First-principles data

Crystal & Space group & Case & Method & Remark & Result & measured \\
\hline
rhombohedral CdB$_2$GeO$_6$ & R$\bar{3}$ & beryllium on the boron site, 1 in 8 & DFT-HSE06 & - & calculated largest energy gap near the Fermi level 4.446 eV; calculated electronic gap between occupied and empty levels 0.589 eV; net spin magnetic moment per cell 1 Bohr magnetons; largest local magnetic moment (spin contribution) 0.230 Bohr magnetons & - \\
titanite-type CaGe2O5 & C2/c & Mg substituting for Ge (6-fold site), 1 in 8 & DD-RSH-CAM & doubtful: the cells may differ in a second way, such as a distortion that only some of them made, so their differences needn't come from the stated change & calculated largest energy gap near the Fermi level 5.228 eV & - \\
wurtzite magnesium selenide & - & - & DFT-HSE06 & - & calculated largest energy gap near the Fermi level 3.616 eV; calculated electronic gap between occupied and empty levels 3.616 eV & MgSe (zincblende, F-43m): band gap = 4.0 eV \\
monoclinic AuCs$_4$HCl$_2$ & P2/m & oxygen on the chlorine site (site 1 of 2), 1 in 8 & DFT-HSE06 & doubtful & calculated largest energy gap near the Fermi level 1.883 eV & - \\
rhombohedral Ni$_4$CaO$_8$ & R$\bar{3}$m & iron on the nickel site (site 1 of 2), 1 in 8 & DFT-HSE06 & doubtful & calculated largest energy gap near the Fermi level 0.704 eV & - \\
perovskite potassium tantalate & - & arsenic on the tantalum site, 12.5% As & GW (G0W0 from PBE) & - & calculated largest energy gap near the Fermi level 3.133 eV; calculated electronic gap between occupied and empty levels 3.133 eV & undoped KTaO3 (perovskite, Pm-3m): band gap = 3.5 eV (approximate) \\
orthorhombic SnPtS & Pca2$_1$ & neutral tin-on-platinum antisite defect, 24-atom cell & GW (G0W0 from r2SCAN) & - & calculated largest energy gap near the Fermi level 0.606 eV; calculated electronic gap between occupied and empty levels 0.606 eV & - \\
monoclinic Hg$_2$PCl$_2$ & C2/m & silver on the mercury site (next to 1 Cl and 1 P), 1 in 12 & HSEsol & - & calculated largest energy gap near the Fermi level 1.303 eV; calculated electronic gap between occupied and empty levels 0.837 eV; net spin magnetic moment per cell 1 Bohr magnetons; largest local magnetic moment (spin contribution) 0.306 Bohr magnetons & - \\
tetragonal RhCs$_2$F$_4$Cl$_2$ & I4/mmm & neutral chlorine vacancy, 36-atom cell & HISS & doubtful & calculated largest energy gap near the Fermi level 1.853 eV & - \\
monoclinic HfGe$_2$SiO$_8$ & Pm & neutral germanium vacancy (site 1 of 2), 48-atom cell & DD-r2SCANH & - & calculated largest energy gap near the Fermi level 1.854 eV; calculated electronic gap between occupied and empty levels 0.514 eV; net spin magnetic moment per cell 4 Bohr magnetons; largest local magnetic moment (spin contribution) 0.761 Bohr magnetons & - \\
rhombohedral GeAs$_2$Te$_4$ & R$\bar{3}$m & rhenium on the tellurium site (3-fold site), 1 in 16 & r2SCAN+rVV10 & - & calculated largest energy gap near the Fermi level 0.320 eV; calculated electronic gap between occupied and empty levels 0.000 eV & - \\
triclinic KH$_4$MnO$_2$Cl$_3$ & P$\bar{1}$ & neutral oxygen self-interstitial, 44-atom cell & DFT-HSE06 & - & calculated largest energy gap near the Fermi level 4.679 eV; calculated electronic gap between occupied and empty levels 4.679 eV; net spin magnetic moment per cell 20 Bohr magnetons; largest local magnetic moment (spin contribution) 4.589 Bohr magnetons & - \\
triclinic Ga$_4$In$_4$As$_3$Sb$_5$ & P1 & - & HISS & - & calculated largest energy gap near the Fermi level 0.644 eV; calculated electronic gap between occupied and empty levels 0.644 eV & - \\
anatase (titanium dioxide) & - & germanium on the titanium site, 1 in 18 & GFN1-xTB (tight binding) & - & calculated largest energy gap near the Fermi level 1.820 eV; calculated electronic gap between occupied and empty levels 1.820 eV & undoped TiO2 (anatase, I41/amd): band gap = 3.28 eV (commercial powder, 9 m2/g) \\
monoclinic SnSTe & C2 & neutral tellurium vacancy, 36-atom cell & DFT-PBEsol & - & calculated largest energy gap near the Fermi level 0.752 eV; calculated electronic gap between occupied and empty levels 0.752 eV & - \\
monoclinic AlScN$_2$ & Pm & germanium on the aluminum site (site 3 of 4), 1 in 8 & DFT-r2SCAN & - & calculated largest energy gap near the Fermi level 2.855 eV; calculated electronic gap between occupied and empty levels 0.000 eV & - \\